Computed values

Q: What does vdW-DF2 give for Li2FeO3 in Cmc2_1 (remark: doubtful: it includes the strain energy of another functional's geometry)?
A: The E_form is -1.98 eV atom⁻¹.

Task: estimate the rev-vdW-DF2 result for Mg2CdSn5Se8 in Pm.
Answer: E_form -0.60 eV atom⁻¹

Task: estimate the GGA-PBEsol result for Nb2TiMoO8 in Cm (remark: not the ground state).
Answer: E_form -2.49 eV atom⁻¹

Task: estimate the PET-OMAD-S (machine-learned potential) result for In3PAs2 in P3m1.
Answer: E_form -0.19 eV atom⁻¹